First-principles data

hydroxyl-covered wurtzite-type ZnO(0001) bearing 5.6 bridge-bonded OH groups per square nanometer, C atom (in C2H6InO; bonded to 2 H, C and In) of the adsorbed product of the step O-InEt2* + H2O → O-InEt(OH)* + C2H6 (earlier: InEt3 binds at O-H and loses Et as C2H6), coverage 0.92 per nm² | r2SCAN+rVV10 (remark: the slab has an unscreened polarization field; the product may have lower forms) | d_C-H 1.09 angstrom | C-C bond distance 1.53 angstrom | d_C-In 2.16 angstrom | height along the surface normal, measured from the adsorbate-free slab's topmost heavy atom 3.6 angstrom
bare anatase TiO2(101), C atom (in C3H7O; bonded to 3 H and C; one of 2 alike) of the adsorbed product of the step Ti(OiPr)4 → Ti(OiPr)3* + OiPr*, coverage 0.86 per nm² | r2SCAN+rVV10 (remark: the product may have lower forms) | d_C-H 1.09 angstrom | C-C bond distance 1.52 angstrom | height along the surface normal, measured from the adsorbate-free slab's topmost heavy atom 2.4 angstrom
hydroxylated m-HfO$_{2}$($\bar{1}$11) with terminal and bridging OH coverages of 2.3 and 2.3 nm⁻², C atom (in C10H14IrO4; bonded to 3 H and C; one of 4 alike) of the adsorbed product of the step O-H* + Ir(acac)3 → O-Ir(acac)2* + Hacac, coverage 0.76 per nm² | r2SCAN+rVV10 (remark: the product may have lower forms) | d_C-H 1.09 angstrom | C-C bond distance 1.50 angstrom | height along the surface normal, measured from the adsorbate-free slab's topmost heavy atom 1.9 angstrom
bare W(110) slab, C atom (bonded to H, 2 C and Ru; C-C 1.44 to 1.47 Å, C-Ru 2.24 Å) of intact adsorbed (benzene)(1,3-cyclohexadiene)ruthenium, coverage 0.88 per nm² | r2SCAN+rVV10 (remark: partly dissociated, with a bond stretched by over 18%) | d_C-H 1.09 angstrom | height along the surface normal, measured from the adsorbate-free slab's topmost heavy atom 2.8 angstrom
hydroxylated m-ZrO$_{2}$($\bar{1}$11) at a bridging OH coverage of 4.5 nm⁻², C atom (bonded to 3 H and C) of intact adsorbed MeCHO, coverage 0.75 per nm² | r2SCAN+rVV10 (remark: a bond of the surface opens) | d_C-H 1.09 angstrom | C-C bond distance 1.51 angstrom | height along the surface normal, measured from the adsorbate-free slab's topmost heavy atom 2.7 angstrom
GaN(10$\bar{1}$0) (clean surface), C atom (bonded to 3 H and C; one of 2 alike) of intact adsorbed AlMe2(OiPr), coverage 1.01 per nm² | r2SCAN+rVV10 (remark: at best metastable, as a reacted form is lower) | d_C-H 1.09 angstrom | C-C bond distance 1.51 angstrom | height along the surface normal, measured from the adsorbate-free slab's topmost heavy atom 3.1 angstrom
bare Ru(0001) slab, C atom (bonded to H, 2 C and Co; C-C 1.42 to 1.43 Å, C-Co 2.09 Å; one of 5 alike) of intact adsorbed CoCp2, coverage 0.99 per nm² | r2SCAN+rVV10 (remark: may be in another magnetic state) | d_C-H 1.08 angstrom | height along the surface normal, measured from the adsorbate-free slab's topmost heavy atom 5.7 angstrom
bare Ir(111) slab, C atom (in C4H10AlO; bonded to H, O and 2 C) of the adsorbed product of the step AlMe2(OiPr) → AlMe(OiPr)* + Me*, coverage 0.98 per nm² | r2SCAN+rVV10 (remark: the product may have lower forms) | d_C-H 1.11 angstrom | d_C-O 1.44 angstrom | C-C bond distance 1.51 angstrom | height along the surface normal, measured from the adsorbate-free slab's topmost heavy atom 3.0 angstrom
bare Cu2O(111), C atom (in C8H21N2Si; bonded to 3 H and C; one of 4 alike) of reacted SiH2(NEt2)2 (split into C8H21N2Si (on Cu and O) and H (on Cu)), coverage 0.81 per nm² | r2SCAN+rVV10 (remark: another termination may be more stable; the surface is metastable, as it has a lower form; includes a rearrangement of the slab; other products may be lower) | d_C-H 1.09 angstrom | C-C bond distance 1.52 angstrom | height along the surface normal, measured from the adsorbate-free slab's topmost heavy atom 3.8 angstrom
bare Cu(111), C atom (bonded to 3 H and N; one of 6 alike) of intact adsorbed As(NMe2)3, coverage 1.14 per nm² | r2SCAN+rVV10 | d_C-H 1.10 angstrom | d_C-N 1.44 angstrom | height along the surface normal, measured from the adsorbate-free slab's topmost heavy atom 3.2 angstrom